Task: estimate the r²SCAN+rVV10 result for Pb(OH)Cl·2H2O [No. 4] (spin-restricted).
Answer: density 4.05 g/cm³ and cohesive energy 3.60 eV/atom

Task: estimate the DFT-r2SCAN result for BaTi2SnO6 [P4mm].
Answer: density 5.34 g/cm³ and cohesive energy 6.10 eV/atom

Task: estimate the r²SCAN+D4 result for Li2Se [No. 186].
Answer: density 2.99 g/cm³ and energy above competing phases 86 meV/atom
Measurements on Li2Se (fluorite, Fm-3m) find a density of 2.83 g/cm³ (X-ray).

Task: estimate the r²SCAN+U result for MnWCl5 [No. 174].
Answer: density 3.18 g/cm³

Task: estimate the r²SCAN+rVV10 result for Zn(OCN)2 [No. 164].
Answer: density 2.90 g/cm³, energy above competing phases 203 meV/atom and cohesive energy 5.24 eV/atom

Task: estimate the r²SCAN+U result for KCr2OF5 [No. 123].
Answer: density 3.63 g/cm³ and energy above competing phases 118 meV/atom

Q: What does DFT-PBEsol give for Ti2MoZn [Fm-3m]?
A: The density is 7.06 g/cm³ and the states at Fermi level is 1.12 per eV per atom.

Task: estimate the DFT-PBE result for CsRbI2 [No. 166].
Answer: density 3.47 g/cm³, energy above competing phases 2 meV/atom and cohesive energy 2.57 eV/atom